Simulation summary

1. Sc2B2S5O in C2: PBE ΔE_f -1.35 eV atom⁻¹